First-principles data

When a hydroxyl's O at interstitial H (charge +1) in amorphous In-Ga-Zn oxide (In:Ga:Zn = 1:3:6) is calculated with r2SCAN with half a core hole (remark: such values missed their lab check; a learned potential made the glass; some sites aren't minima in HSE06; some sites include a lasting rearrangement of the glass), the mean O K-edge absorption onset over 31 sites (cross-section threshold 0.25 Mb, 1 eV broadening, calibrated to the measured ZnO peak) is 533.79 eV, the minimum O K-edge absorption onset over 31 sites (cross-section threshold 0.25 Mb, 1 eV broadening, calibrated to the measured ZnO peak) is 532.60 eV, the highest O K-edge XAS onset energy among 31 sites (at a cross section of 0.25 Mb, broadened by 1 eV, aligned to the experimental ZnO peak) is 534.62 eV, the site-to-site variation in the oxygen K-edge onset (1σ, 31 sites) is 0.48 eV, the O K-edge absorption onset averaged over the 7 sites bonded to 1 Ga and 1 Zn (0.25 Mb threshold, 1 eV broadening, calibrated to the measured ZnO peak) is 533.91 eV and the O K-edge absorption onset averaged over the 3 sites bonded to 1 Ga and 2 Zn (0.25 Mb threshold, 1 eV broadening, calibrated to the measured ZnO peak) is 534.34 eV.
When an O atom (neighbours Ga at 1.84 Å (which has 4 O), Ga at 2.08 Å (5 O), In at 2.11 Å (6 O)) in amorphous In-Ga oxide (In:Ga = 1:2) (defect-free, quenched sample 7, 1 eV broadening, energy scale calibrated to ZnO's measured peak) is calculated with LAK with a full core hole on r2SCAN geometries (remark: such values missed their lab check; a learned potential made the glass), the photon energy at which the O K-edge absorption cross section first reaches 0.25 Mb is 532.03 eV, the spectral centroid Ec of the oxygen K-edge absorption in the range 528 to 548 eV is 538.39 eV, the O K-edge XAS peak position (1st of 3 peaks) is 535.1 eV, the hν at the 2nd of 3 O K-edge absorption maxima is 538.0 eV and the energy of the 3rd of 3 peaks in the O K-edge XAS spectrum is 541.3 eV.
We ran LAK with a full core hole on r2SCAN geometries on an O atom (of a hydroxyl; neighbours Ga at 1.87 Å (which has 4 O), Ga at 2.15 Å (5 O), In at 2.34 Å (6 O); H at 0.995 Å; 1.0 Å from the defect) at interstitial H (charge +1; as a hydroxyl; nearest metals Ga at 2.2 Å, Zn at 2.4 Å, Ga at 2.7 Å, In at 2.8 Å and In at 2.9 Å) in amorphous 1:4:1 indium-gallium-zinc oxide (broadened by 1 eV, energy scale aligned to the experimental peak of ZnO) (remark: such values missed their lab check; a learned potential made the glass) and found that its photon energy at which the O K-edge absorption cross section first reaches 0.25 Mb is 534.21 eV, its spectral centroid Ec of the oxygen K-edge absorption in the range 528 to 548 eV is 539.76 eV, its O K-edge XAS peak position (1st of 3 peaks) is 536.4 eV, its hν at the 2nd of 3 O K-edge absorption maxima is 541.2 eV and its energy of the 3rd of 3 peaks in the O K-edge XAS spectrum is 544.7 eV.
When an O atom (neighbours Ga at 1.83 Å (which has 4 O), Ga at 1.84 Å (4 O), In at 2.17 Å (5 O)) in amorphous InGaZnO4 generated with a cooling rate of 270 K/ps (pristine, quenched model 6, 1 eV broadening, energies calibrated against the measured ZnO peak) is calculated with LAK with a full core hole on r2SCAN geometries (remark: such values missed their lab check; a learned potential made the glass), the photon energy at which the O K-edge absorption cross section first reaches 0.25 Mb is 532.52 eV, the spectral centroid Ec of the oxygen K-edge absorption in the range 528 to 548 eV is 538.60 eV, the O K-edge XAS peak position (1st of 2 peaks) is 534.7 eV and the hν at the 2nd of 2 O K-edge absorption maxima is 538.2 eV.
When an O atom (of a hydroxyl; neighbours In at 2.09 Å (which has 5 O), In at 2.14 Å (6 O), In at 2.55 Å (6 O); H at 0.992 Å; 0.99 Å from the defect) at interstitial H (charge +1; as a hydroxyl; nearest metals In at 2.5 Å, In at 2.5 Å, In at 2.8 Å, In at 3.0 Å and In at 3.1 Å) in indium gallium oxide (amorphous, 2 In per 1 Ga) (broadened by 1 eV, energy scale aligned to the experimental peak of ZnO) is calculated with r2SCAN with half a core hole (remark: such values missed their lab check; a learned potential made the glass), the photon energy at which the O K-edge absorption cross section first reaches 0.25 Mb is 533.35 eV, the spectral centroid Ec of the oxygen K-edge absorption in the range 528 to 548 eV is 540.00 eV, the O K-edge XAS peak position (1st of 2 peaks) is 534.8 eV and the hν at the 2nd of 2 O K-edge absorption maxima is 540.8 eV.
When an O atom (neighbours Zn at 1.98 Å (which has 4 O), In at 2.18 Å (5 O), In at 2.23 Å (6 O), Zn at 2.24 Å (3 O); 3.2 Å from the defect) at an O vacancy (charge 0; the missing O was bonded to 3 Zn; nearest metals Zn at 1.5 Å, Zn at 1.7 Å, Zn at 1.7 Å, Zn at 2.9 Å and Zn at 3.2 Å) in amorphous In-Zn oxide (In:Zn = 1:2) (1 eV broadening, energy scale calibrated to ZnO's measured peak) is calculated with LAK with a full core hole on r2SCAN geometries (remark: such values missed their lab check; a learned potential made the glass), the photon energy at which the O K-edge absorption cross section first reaches 0.25 Mb is 531.41 eV, the spectral centroid Ec of the oxygen K-edge absorption in the range 528 to 548 eV is 538.10 eV, the O K-edge XAS peak position (1st of 2 peaks) is 533.0 eV and the hν at the 2nd of 2 O K-edge absorption maxima is 546.1 eV.
When an O atom (of a hydroxyl; neighbours Ga at 1.93 Å (which has 4 O), Ga at 2.03 Å (5 O), In at 2.46 Å (6 O); H at 0.997 Å; 1.0 Å from the defect) at interstitial H (charge +1; as a hydroxyl; nearest metals Ga at 2.5 Å, In at 2.6 Å, Ga at 2.6 Å, Ga at 2.7 Å and In at 2.8 Å) in indium gallium oxide (amorphous, 1 In per 5 Ga) (broadened by 1 eV, energy scale aligned to the experimental peak of ZnO) is calculated with r2SCAN with a full core hole (remark: such values missed their lab check; a learned potential made the glass), the photon energy at which the O K-edge absorption cross section first reaches 0.25 Mb is 534.13 eV, the spectral centroid Ec of the oxygen K-edge absorption in the range 528 to 548 eV is 539.63 eV, the O K-edge XAS peak position (1st of 2 peaks) is 535.8 eV and the hν at the 2nd of 2 O K-edge absorption maxima is 538.2 eV.
We ran r2SCAN with half a core hole on an O atom (neighbours Ga at 1.91 Å (which has 5 O), Zn at 1.92 Å (5 O), Ga at 2.07 Å (5 O), Zn at 2.13 Å (5 O); 3.68 Å from the defect) at an O vacancy (charge 0; the missing O was bonded to 3 Ga; nearest metals Ga at 1.6 Å, Ga at 1.7 Å, Ga at 2.1 Å, Zn at 2.8 Å and Ga at 3.0 Å) in gallium zinc oxide (amorphous, 5 Ga per 1 Zn) (broadened by 1 eV, energy scale aligned to the experimental peak of ZnO) (remark: such values missed their lab check; a learned potential made the glass) and found that its photon energy at which the O K-edge absorption cross section first reaches 0.25 Mb is 531.78 eV, its spectral centroid Ec of the oxygen K-edge absorption in the range 528 to 548 eV is 539.52 eV, its O K-edge XAS peak position (1st of 2 peaks) is 536.0 eV and its hν at the 2nd of 2 O K-edge absorption maxima is 541.7 eV.
We ran r2SCAN with a full core hole on an O atom (of a hydroxyl; neighbours Ga at 1.85 Å (which has 4 O), Zn at 2.18 Å (5 O); H at 0.972 Å; 0.97 Å from the defect) at interstitial H (charge +1; as a hydroxyl; nearest metals Ga at 2.4 Å, Zn at 2.5 Å, Ga at 3.1 Å, In at 3.2 Å and Zn at 3.7 Å) in amorphous In-Ga-Zn oxide (In:Ga:Zn = 3:2:1) (1 eV broadening, energy scale calibrated to ZnO's measured peak) (remark: such values missed their lab check; a learned potential made the glass) and found that its photon energy at which the O K-edge absorption cross section first reaches 0.25 Mb is 533.62 eV, its spectral centroid Ec of the oxygen K-edge absorption in the range 528 to 548 eV is 538.98 eV and its X-ray energy at which the O K-edge absorption has its only peak is 536.5 eV.
We ran LAK with a full core hole on r2SCAN geometries on an O atom (of a hydroxyl; neighbours In at 2.20 Å (which has 6 O), In at 2.22 Å (6 O); H at 0.974 Å; 0.97 Å from the defect) at interstitial H (charge +1; as a hydroxyl; nearest metals Ga at 2.6 Å, In at 2.7 Å, In at 2.7 Å, Zn at 3.2 Å and Ga at 3.2 Å) in amorphous In-Ga-Zn oxide (In:Ga:Zn = 2:3:1) (1 eV broadening, energy scale calibrated to ZnO's measured peak) (remark: such values missed their lab check; a learned potential made the glass; includes a lasting rearrangement of the glass) and found that its photon energy at which the O K-edge absorption cross section first reaches 0.25 Mb is 533.31 eV, its spectral centroid Ec of the oxygen K-edge absorption in the range 528 to 548 eV is 538.85 eV, its O K-edge XAS peak position (1st of 2 peaks) is 535.2 eV and its hν at the 2nd of 2 O K-edge absorption maxima is 538.1 eV.
We ran r2SCAN with half a core hole on an O atom (neighbours In at 2.08 Å (which has 5 O), In at 2.11 Å (5 O), In at 2.27 Å (6 O), In at 2.27 Å (5 O)) in amorphous In-Zn oxide (In:Zn = 5:1) (defect-free, quenched sample 2, 1 eV broadening, energy scale calibrated to ZnO's measured peak) (remark: such values missed their lab check; a learned potential made the glass) and found that its photon energy at which the O K-edge absorption cross section first reaches 0.25 Mb is 531.61 eV, its spectral centroid Ec of the oxygen K-edge absorption in the range 528 to 548 eV is 538.44 eV, its O K-edge XAS peak position (1st of 3 peaks) is 533.7 eV, its hν at the 2nd of 3 O K-edge absorption maxima is 535.6 eV and its energy of the 3rd of 3 peaks in the O K-edge XAS spectrum is 537.7 eV.
When an O atom (neighbours In at 2.17 Å (which has 5 O), In at 2.18 Å (6 O), In at 2.20 Å (6 O), In at 2.26 Å (6 O)) in indium zinc oxide (amorphous, 2 In per 1 Zn) (pristine, quenched model 4, 1 eV broadening, energies calibrated against the measured ZnO peak) is calculated with r2SCAN with a full core hole (remark: such values missed their lab check; a learned potential made the glass), the photon energy at which the O K-edge absorption cross section first reaches 0.25 Mb is 531.61 eV, the spectral centroid Ec of the oxygen K-edge absorption in the range 528 to 548 eV is 538.24 eV, the O K-edge XAS peak position (1st of 3 peaks) is 533.6 eV, the hν at the 2nd of 3 O K-edge absorption maxima is 538.8 eV and the energy of the 3rd of 3 peaks in the O K-edge XAS spectrum is 546.6 eV.